Simulation summary

Crystal & Space group & Method & Remark & Largest atomic moment [μB] & Magnetisation [T] & Size of the spin polarisation at Fermi level [%] \\
\hline
W31N48 & C2 & DFT (r2SCAN) & the magnetic order is undecided & 0.08 & 0.02 & 14 \\